optB88-vdW//r2SCAN+rVV10 gives the reaction O-H* + MoCl5 → O-MoCl4* + HCl at a full inhibitor layer of benzoic acid (bound by PhCOOH + OH* → C7H5O2* + H2O; 4.5 per nm²), less one molecule per cell, on amorphous Al2O3 with 7.2 OH per nm² (1.11 nm² cell) (remark: not checked against measurements; an unconfirmed saddle; one patch of a glass that a learned potential made; other bonds change too; the slab has a lower form) a transition-state energy (relative to the separated reactants) of -0.23 eV, an activation barrier (from the adsorbed state) of 0.74 eV and a shift of the transition-state energy by the inhibitor (inhibited less uninhibited surface, each at its best site) of 1.00 eV. r2SCAN+rVV10 gives the reaction [C3H4F3S]* + Ru(tmm)(CO)3 → [C3H4F3S]Ru(tmm)(CO)2* + CO (Ru(tmm)(CO)3 = tricarbonyl(trimethylenemethane)ruthenium) at a full inhibitor layer of CF3C2H4SH (bound by CF3C2H4SH → C3H4SF3* + ½ H2; 5.6 per nm²), less one molecule per cell, on TiN (100), bare (1.78 nm² cell) (remark: not checked against measurements; from a constrained structure, not a true saddle) a transition-state energy (relative to the separated reactants) of 3.98 eV. rev-vdW-DF2//r2SCAN+rVV10 gives the reaction TiI4 → TiI3* + I* at a full inhibitor layer of butanethiol (bound by BuSH → C4H9S* + ½ H2; 5.7 per nm²) on clean (0001) surface of ruthenium (1.57 nm² cell) (remark: not checked against measurements; its electronic state is in doubt; the inhibitors move aside, over an unknown barrier; the top may be a constrained point on the way into the layer) a transition-state energy (relative to the separated reactants) of 3.62 eV. r2SCAN+rVV10 gives the reaction O-H* + HfCp(OMe)3 → O-Hf(C5H5)(OMe)2* + MeOH (HfCp(OMe)3 = (cyclopentadienyl)trimethoxohafnium) at a full inhibitor layer of acetic acid (bound by AcOH + OH* → C2H3O2* + H2O; 6.7 per nm²), less one molecule per cell, on amorphous HfO2 surface bearing 6.7 OH groups per nm² (1.19 nm² cell) (remark: not checked against measurements; a spectator ligand has slipped on or left its metal; an unconfirmed saddle; one patch of a glass that a learned potential made; other bonds change too) a transition-state energy (relative to the separated reactants) of -0.34 eV, an activation barrier (from the adsorbed state) of 0.57 eV and a shift of the transition-state energy by the inhibitor (inhibited less uninhibited surface, each at its best site) of 1.66 eV. r2SCAN+rVV10 gives the reaction NiCp2 → C10H9Ni* + H* (by C-H scission; NiCp2 = bis(cyclopentadienyl)nickel) at a full inhibitor layer of aniline (bound by aniline → C6H6N* + ½ H2; 5.4 per nm²) on bare Cu(111) (1.48 nm² cell) (remark: not checked against measurements; a surface atom is drawn up, over an unknown barrier; from a constrained structure, not a true saddle; its electronic state is in doubt) a transition-state energy (relative to the separated reactants) of 2.63 eV, an activation barrier (from the adsorbed state) of 3.04 eV and a shift of the transition-state energy by the inhibitor (inhibited less uninhibited surface, each at its best site) of 2.62 eV. optB88-vdW//r2SCAN+rVV10 predicts that the reaction [C7H5O2]* + HfCl4 → Cl* + [C7H5O2]HfCl3* at a full inhibitor layer of benzoic acid (bound by PhCOOH → C7H5O2* + ½ H2; 2.0 per nm²) on clean (110) surface of tungsten (1.48 nm² cell) (remark: not checked against measurements; a higher saddle may lie on the way; from a constrained structure, not a true saddle; the constraint may raise the top) has a transition-state energy (relative to the separated reactants) of -0.36 eV and an activation barrier (from the adsorbed state) of 0.56 eV. optB88-vdW//r2SCAN+rVV10 predicts that the reaction [C4H12NSi]* + RuCpEt(CO)2 → [C4H12NSi]Ru(C5H5)Et(CO)* + CO (RuCpEt(CO)2 = dicarbonyl(cyclopentadienyl)(ethyl)ruthenium) at a full inhibitor layer of bis(dimethylamino)dimethylsilane (bound by SiMe2(NMe2)2 + H* → SiC4H12N* + C2H7N; 2.1 per nm²) on amorphous SiO2 surface bearing 4.1 OH groups per nm² (1.45 nm² cell) (remark: not checked against measurements; from a constrained structure, not a true saddle; one patch of a glass that a learned potential made; the slab has a lower form) has a transition-state energy (relative to the separated reactants) of 1.59 eV and an activation barrier (from the adsorbed state) of 2.60 eV. rev-vdW-DF2//r2SCAN+rVV10 predicts that the reaction [C8H17O3P]H* + Ru(EtCp)2 → [C8H17O3P]Ru(EtCp)* + EtCpH (Ru(EtCp)2 = bis(ethylcyclopentadienyl)ruthenium) at a full inhibitor layer of octylphosphonic acid (bound by OctPO3H2 + NH2* → PC8H18O3* + NH3; 4.3 per nm²), less one molecule per cell, on amorphous Si3N4 with 4.3 NH2 and 4.3 NH per nm² (1.16 nm² cell) (remark: not checked against measurements; from a constrained structure, not a true saddle; its edge-sharing tetrahedra may be unusually reactive; one patch of a glass that a learned potential made; the reference layer relaxed to a lower form; the slab has a lower form) has a transition-state energy (relative to the separated reactants) of 1.39 eV and an activation barrier (from the adsorbed state) of 1.94 eV.